Task: estimate the r2SCAN+rVV10 result for the reaction OH* + tBuCOOH → O2CtBu* + H2O (tBuCOOH = pivalic acid) on methylated a-SiO₂ (SiOCH model) with 2.8 Si-CH₃ and 1.4 OH per nm² (1.45 nm² cell) (remark: this method missed its lab check on barriers; one patch of a glass that a learned potential made; the slab may have a lower form).
Answer: activation barrier from the adsorbed state 1.01 eV and transition-state level, with the zero of energy at the separated reactants 0.11 eV

Q: What does rev-vdW-DF2//r2SCAN+rVV10 give for the reaction PH2* → PH* + H* (decomposition of an adsorbed fragment; the group's H moves to a surface Si atom that is two bonds from its site, and its P atom bonds to a surface Si atom that is two bonds from its site) at the two atoms of one dimer (Si-PH2 and Si-H) on otherwise clean Si(001)-2×1 under +3.0% in-plane strain (2.51 nm² cell) (remark: r2SCAN+rVV10 missed its lab check on barriers; a bare dimer is flat rather than buckled in some state; a spin crossing wasn't calculated; its electronic state is in doubt; on this stretched face a flat dimer may be lower)?
A: The reaction barrier referenced to the starting point of the path is 0.75 eV and the maximum uphill energy along the reaction pathway, from any state to any later one is 1.10 eV.